Crystal, Case, Method, Remark, "Optical effective mass along the c axis (undoped host, rigid bands, same electron concentration) [m_0]", "m*_opt ⊥ c (undoped host, rigid bands, same n) [m_0]"
InGaZnO4 (R3m) with As on 11.1% of the Zn sites (1.4×10²¹ cm⁻³), "crystal with Ga and Zn in separate layers, periodic array of neutral dopants, at the undoped r2SCAN lattice, site symmetry 1, no spin-orbit coupling", TASK on r2SCAN geometries, "the same calculation in HSE06 missed its lab check; another form is close in energy, and other methods may prefer it", 0.557, 0.444